DFT results

D022 Al3Nb in No. 139, D0_22 phase, single-crystalline, specularity parameter p = 0, average over crystal orientations
functional: r²SCAN + a Boltzmann size-effect model
remark: not checked against measurements; its bulk resistivity comes from a calculation that missed its lab check
electrical resistivity at T = 295 K for a square cross-section interconnect line with 5 nm width: 193 μΩ cm
electrical resistivity at T = 295 K for a square cross-section interconnect line with 10 nm width: 112 μΩ cm
electrical resistivity at T = 295 K for a square cross-section interconnect line with 20 nm width: 69.0 μΩ cm
electrical resistivity at T = 295 K for a square cross-section interconnect line with 50 nm width: 41.7 μΩ cm

gaseous RhOF, name: fluorooxorhodium
functional: ωB97M-V without VV10//ωB97X-D3(BJ)
μ_tot: 1.21 D

gas-phase ion-pair dissociation e⁻ + AuCl3 → AuCl2⁺ + Cl⁻ + e⁻
functional: CCSD(T)//ωB97X-D3(BJ)
remark: not checked against measurements; a ground state's spin is unsure
thermochemical threshold at 0 K: 8.63 eV

the gas-phase dissociation GaH2(OtBu) → GaH2 + OtBu
functional: ωB97M-V//ωB97X-D3(BJ)
remark: not checked against measurements
D_0: 4.03 eV

hexagonal TiB2 in No. 191, Ni in an interstitial position (Ni_i)
functional: RPBE on r²SCAN geometries
remark: not checked against measurements; may not be converged with the cell's size
impurity formation energy of Ni with μ_Ni = E_bulk(Ni): 6.88 eV

gas-phase reaction Ti(SiH3)Cl3 → TiCl3 + SiH3
functional: a collision-limit estimate on r²SCAN-D4//PBE0-D3(BJ)
remark: not checked against measurements
log₁₀ of the upper-bound high-pressure-limit rate coefficient in s⁻¹ at 200 °C: -0.7
log₁₀ of the upper-bound high-pressure-limit rate coefficient in s⁻¹ at 300 °C: 2.6
log₁₀ of the upper-bound high-pressure-limit rate coefficient in s⁻¹ at 400 °C: 4.8

H-covered Si0.5Ge0.5(100)-(2×1) in which both atoms of every dimer carry one H each, HfCl4 adsorbed, in-plane cell area 1.22 nm²
functional: r²SCAN+rVV10
remark: not checked against measurements; one random arrangement of the alloy
molecular adsorption energy (negative if bound): -0.51 eV

additional H atom in a-TiSi, in one cell, at the highest saddle of the easiest endless path, with nearby atoms Si 1.70, Ti 1.80, Ti 1.84 Å away
functional: DFT-r2SCAN
remark: a learned potential made the glass
imaginary vibrational frequency of H in the fixed host (lowest of three modes): 767 cm⁻¹
ν2 of H (fixed host, ν1 ≤ ν2 ≤ ν3): 1253 cm^-1
H vibrational frequency (frozen host, highest of three modes): 1694 cm^-1

O dangling bond backed by one Al near the amorphous Al2O3/monolayer MoS2 interface, 0.3 Å deep in a-Al2O3, measured from interface 2
functional: HSE06+D3(BJ)
remark: one site in one model; a metastable level; includes a wider rearrangement of the stack; the carrier is trapped on other atoms nearby; not converged with the cell's size; this method missed its lab check; includes rebonding
vertical level above valence band of monolayer MoS2 (charge 0 to +1): 1.10 eV
reorganisation energy released in charge state +1 after vertical charge transition from 0: 0.68 eV
ΔQ (+1/0): 21.5 amu^½ Å

gas-phase reaction SiF3(NMe2) → SiHF3 + MeN=CH2
functional: PBE0-D3(BJ)
imaginary frequency of the transition state (absolute value): 871 cm^-1
interatomic distance between carbon and hydrogen in the transition state, for the bond that breaks: 1.828 Å
interatomic distance between silicon and nitrogen in the transition state, for the bond that breaks: 1.813 Å
forming Si-H bond length in the transition state: 1.658 Å

the reaction CCN* → C2* + N* on Si-terminated Mo3Si(110)
functional: RPBE//rev-vdW-DF2
reaction barrier measured from the adsorbed reactant: 1.34 eV

one Ag atom on free-standing monolayer 1H-MoSe2 with a vacancy of one Mo and three of its Se neighbours (cut from the upper face), where it lands from above
functional: r²SCAN+rVV10
remark: this method missed its lab check
h above the central plane of the sheet: 1.52 Å

CH3CH2CH(ads) on TiN(100) with N/Ti termination
functional: RPBE//rev-vdW-DF2
remark: the same calculation in rev-vdW-DF2 missed its lab check
ΔEf [CH4(g)/H2(g) reference]: 4.09 eV

orthorhombic TiSi2 in No. 63, off-stoichiometric, +0.2 at.% Ti
functional: RPBE + dilute-defect thermodynamics
remark: the same calculation in r2SCAN missed its lab check on diffusion in compounds; a lower path may exist
effective activation energy for Ti vacancy-mediated diffusion along the a axis at 300 °C (formation + migration): 6.08 eV
effective diffusion activation energy parallel to a at 300 °C, divacancy mechanism, including formation and migration terms: 4.54 eV
Ea,eff(Ti_i, ∥a, 300 °C), formation plus migration: 5.06 eV

isolated system of one neutral manganese atom and one neutral iron atom, lowest-energy state found, with respect to the isolated atoms
functional: scalar-relativistic r²SCAN
remark: not checked against measurements
pair potential V(r) at r = 1.8 Å: 0.373 eV
pair potential V(r) at r = 2 Å: -0.570 eV
pair potential V(r) at r = 2.2 Å: -1.292 eV

amorphous mixed oxide of indium, gallium and zinc in the atomic proportions 3:1:2, O atom (neighbours Zn at 1.96 Å (which has 4 O), Zn at 1.97 Å (4 O), Zn at 1.98 Å (4 O), Zn at 2.01 Å (4 O)), defect-free, quenched sample 3, rearranged to a lower-energy structure, broadened by 1 eV, energy axis aligned to the experimental ZnO peak
functional: r²SCAN with half a core hole
remark: such values missed their lab check; a learned potential made the glass
photon energy at which the O K-edge absorption cross section first reaches 0.25 Mb: 532.24 eV
E_centroid (O K-edge XAS, 528–548 eV): 538.71 eV
O K-edge XAS peak position (1st of 2 peaks): 536.4 eV
photon energy of O K-edge absorption peak 2 of 2: 541.0 eV